Formula & System & Functional & Remark & Free energy of reaction (each gas at 1 bar, 25 °C) [eV] & Free energy of reaction (each gas at 1 bar, 400 °C) [eV] & Free energy of reaction (each gas at 1 bar, 900 °C) [eV] \\
\hline
amorphous hydrogenated silicon carbide (a-SiC:H) containing 42 at.% hydrogen (Si$_{40}$C$_{44}$H$_{60}$ model) & reaction Si-C + HCl → Si-Cl + H-C of one molecule with one Si-C bond, at a 1.89 Å bond chosen for low product energy, attacked Si: 4 C, leaving C: 1 H + 3 Si at 84°, 113° and 116° to the bond & r²SCAN+rVV10 & this method missed its lab check on reaction energies; the glass is a bond-switching model & -1.06 & -0.48 & 0.29 \\